Simulation summary

platinum dialuminide (PtAl$_2$) in Fm-3m, fluorite structure, strained along the (100) plane normal with transverse dimensions clamped by r2SCAN → minimum eigenvalue of the acoustic tensor at 24% tensile strain 4.8 GPa
P_Si–H complex near the interface between SiO$_2$ and the polar faces of 4H-SiC, 3.2 Å deep in 4H-SiC, interface 1, Si-face (0001) 4H-SiC/SiO$_2$ by r2SCAN (remark: one site in one model; the passivant doesn't stay bonded at the defect; the same calculation in HSE06 missed its lab check) → +2/0 trap level above the valence band edge of 4H-SiC 0.96 eV